1. alpha-N4Si3 [P31c], P(N) defect, 6c site, 3-fold coordinated by silicon, average site–Si distance 1.73 Å: r²SCAN r_min(P–Si), charge state q = -2 2.06 Å, phosphorus displacement from the lattice site in the -2 charge state 0.49 Å